Calculated properties

At the PBE+D3(BJ) level, trigonal BeZnSeTe (P3m1) shows a hole effective mass (harmonic mean over directions) of 0.334 m0. At the PBE+D3 level, rhombohedral Sb$_3$AsSe$_3$ (R3m) shows a hole effective mass (harmonic mean over directions) of 0.727 m0.